Calculated properties

crystal; space group; method; remark; result
SnAsP; Pbam; HSE; -; computed smallest direct band-gap energy Eg,dir 1.18 eV
(1 1 3)-oriented Na4OPd2 surface; P4/nmm, No. 129; r²SCAN; perhaps lowered by a distortion; E_surf 0.5 J/m2